DFT results

r2SCAN meta-GGA gives orthorhombic Y₆Co₂Au (Immm, no. 71) a states at the Fermi level per eV per atom of its element (Y 4d) of 0.73, a states at the Fermi level per eV per atom of its element (Co 3d) of 0.37 and a states at the Fermi level per eV per atom of its element (Au 5d) of 0.060.
r2SCAN meta-GGA predicts that tetragonal Y₂Pt₃AgSn₄ (P4̄m2, no. 115) has a mean interband ε2 from 800 to 2500 nm of 22.
r2SCAN meta-GGA predicts that triclinic La₅MgRe₃O₁₆ (P1̄, no. 2) has an electrons per atom (filled shells, La 5d) of 1.1, a band centre from the valence band top (filled shells, La 5d) of -4.96 eV, an electrons per atom (filled shells, La 4f) of 0.2, a band centre from the valence band top (filled shells, La 4f) of -3.91 eV, an electrons per atom (filled shells, Re 5d) of 4.3 and a band centre from the valence band top (filled shells, Re 5d) of -5.41 eV.
r2SCAN meta-GGA predicts that tetragonal Zr₃Mn₂Rh (P4/mmm, no. 123) has a calculated band gap of 0.00 eV.